Simulation summary

OH/H2O-terminated GaN(0001) (3:1 ratio, one ligand on every top Ga), etch step *Ga + *OH + HF(g) → *Ga-F + H2O(g) (HF turning OH into H2O), 1.05 nm² cell by r²SCAN+rVV10 (remark: the polar slab has an unscreened field; the saddle covers only a later part of the step; the surface is metastable, as it has a lower form) → r(Ga-F) at the TS, bond formed 2.78 angstrom, r(O-H) at the TS, bond formed 1.03 angstrom, interatomic F-H distance in the activated complex (bond cleaved by the reaction) 1.39 angstrom, interatomic O-Ga distance in the activated complex (bond cleaved by the reaction) 1.93 angstrom, ω_imag at the TS, lower bound on its absolute value 116 1/cm